DFT results

| Compound | Space group | Case | Theory | Remark | Result |
|---|---|---|---|---|---|
| C6F4I2 | P21/c, monoclinic | (001) in-plane biaxial strain of +1% | rVV10 | - | hole effective mass (harmonic mean over directions) 1.610 m_0 |
| FeNi2Co2Pt4 | Cm, monoclinic | - | GGA-PBEsol | - | calculated Eg 0.00 eV |
| TiMo5Ir2 | P-4m2 | +4.5% uniaxial strain along [100] | vdW-DF3-opt1 | - | density of states within about 0.2 eV of the Fermi energy 1.103 states/eV per atom |
| Mn2Ir4TlAl | P4/mmm, tetragonal | - | rVV10 | not the ground state | calculated Eg 0.00 eV |
| MgZrNi2 | P42/mmc | - | r²SCAN | - | ΔEf -0.25 eV/atom |
| Mg2IrCuO6 | R3, rhombohedral | - | PET-OMat-S (machine-learned potential) | - | elastic modulus C44 48.56 GPa; Poisson's ratio (Hill) 0.333; polycrystalline P-wave velocity 5.785 km s⁻¹; shear sound speed (polycrystalline) 2.893 km s⁻¹; elastic-constant Debye temperature TD 440.3 K |
| AuCl3 | P21/c, monoclinic | (001) in-plane biaxial strain of +2.25% | HSE06+D3(BJ) | - | calculated Eg 2.38 eV |
| HfTaO4 | C2/m, monoclinic | - | GGA-PBEsol | - | density of states within about 0.4 eV of the Fermi energy 0.249 states/eV per atom |
| Fe4TiSi3 | P4/mmm, tetragonal | - | MACE-MPA-0 (machine-learned potential) | - | bulk elastic modulus 273 GPa |
| IrRh2Pt12 | I4/m | - | OFR2 | - | optical reflectance for 589 nm light 78.46 %; n at 589 nm 2.069; k (589 nm) 5.385; n at 193 nm 1.214; k (193 nm) 1.318 |
| In5GaN5As | Cm, monoclinic | - | optPBE-vdW | - | calculated Eg 0.00 eV |
| Sc2In3YSb6 | P3m1, trigonal | - | LDA | - | ΔEf -0.44 eV/atom |
| In2BiAs | P-4m2 | - | LDA | without LO-TO splitting | maximum zone-center phonon frequency (no LO-TO splitting) 199 1/cm |
| Zr2SnS6 | P-3m1, trigonal | - | HSE06+D3 | - | electron effective mass 0.58 m_0 |
| Pt3S5Se | R3 | - | mBEEF | doubtful: it includes the strain energy of another functional's geometry | ΔEf -0.38 eV/atom |
| Se | C2221, orthorhombic | +0.5% [100] uniaxial strain | rev-vdW-DF2 | - | strain-induced change in total energy 0.050 meV atom⁻¹; uniaxial stress (tension positive) 0.227 GPa |